DFT results

Compound, Symmetry, Theory, Remark, Formation energy [eV atom⁻¹], measured
Al3PAs2, #119, revPBE+D3(BJ), doubtful: it includes the strain energy of another functional's geometry, -0.4, -
AgCu5Sn2, #6, rSCAN, doubtful: it includes the strain energy of another functional's geometry, 0.1, -
LuYO3, P3m1, PBE, -, -3.5, -
Fe3In2, #166, PBE, -, 0.1, -
AlGaN2, #123, SevenNet-l3i5 (machine-learned potential), -, -0.6, -
Cu2ScGaO4, #164, LDA, -, -2.1, -
SrCaTe2, #166, MACE-MPA-0 (machine-learned potential), -, -1.7, -
1T-FeCl2, -, LDA, doubtful: it includes the strain energy of another functional's geometry, -0.8, "FeCl2 (lawrencite, R-3m): formation enthalpy = -341.7 kJ/mol, or -1.18 eV/atom (298.15 K)"
Mg2Cd3Te5, Imm2, MACE-MPA-0 (machine-learned potential), -, -0.6, -
Sn2C3Si3, #6, r²SCAN, -, 0.7, -
Zr2S3Se, #156, LDA, -, -1.6, -
WCrS2Se2, #156, PET-OMat-S (machine-learned potential), doubtful: it includes the strain energy of another functional's geometry, -0.6, -